Simulation summary

PBEsol ΔSCF on HSE06 geometries run on Si₂N₂O layer on the (001) surface of silicon, N atom (bonded to 3 Si at 1.69 to 1.78 Å; 4.3 Å from the defect's centre; 1.7 Å into the amorphous Si2N2O from the interface) at an N vacancy (charge +1; 0.7 Å into the amorphous Si2N2O from the interface) in a stack (remark: atoms' shifts narrowly missed their lab check; one small model of the interface; atoms move off their sites) finished: N 1s CLS, screening part (ref. mean line inside defect-free a-Si₂N₂O) = -0.20 eV